First-principles data

Formula; Space group; System; Method; Result
tetragonal Ta2VCr; #123; -; PBEsol; "a 3.091 Å; c lattice constant 6.215 Å; ρ 13.00 g/cm3; average nearest-neighbour interatomic distance 2.670 Å; avg. distance from V to its 8 NNs 2.705 Å; avg. distance from Ta to its 8 NNs 2.682 Å"
hexagonal Ta2Nb3VN6; #187; substitutional W on the Nb site (site 2 of 2), 1 in every 12 substituted; r2SCAN; "a 2.933 Å; c lattice constant 16.57 Å; average bond length at the dopant site (6 nearest neighbors) 2.160 Å; change in average atomic volume -0.259 %"
rhombohedral Sc8SiAs3Te4; #166; substitutional Cl on the Te site (site 1 of 2), 1 in every 8 substituted; r2SCAN; "a 7.944 Å; c lattice constant 20.03 Å; average bond length at the dopant site (6 nearest neighbors) 3.043 Å; change in average atomic volume -0.717 %"
tetragonal GaSn2Sb; #122; -; r2SCAN; "a 6.365 Å; c lattice constant 12.77 Å"
CaMgCu; Pbcm; -; PBEsol; "a 5.715 Å; cell parameter along the b axis 7.810 Å; c lattice constant 6.004 Å; ρ 3.170 g/cm3; average nearest-neighbour interatomic distance 2.814 Å; closest atom–atom distance 2.705 Å"
monoclinic In3Al5P6As2; #6; substitutional Pb on the In site (site 2 of 3), 1 in every 6 substituted; r2SCAN; "a 7.027 Å; cell parameter along the b axis 4.027 Å; c lattice constant 13.32 Å; average bond length at the dopant site (4 nearest neighbors) 2.682 Å; change in average atomic volume 1.119 %"
Ag5Al6; C2/m; -; r2SCAN; "a 9.333 Å; cell parameter along the b axis 2.882 Å; c lattice constant 13.43 Å"
rhombohedral Ga7N4P3; #160; substitutional Si on the P site (site 2 of 3), doped with 11.1% silicon; r2SCAN; "a 3.455 Å; c lattice constant 60.46 Å; average bond length at the dopant site (4 nearest neighbors) 2.284 Å; change in average atomic volume -0.046 %"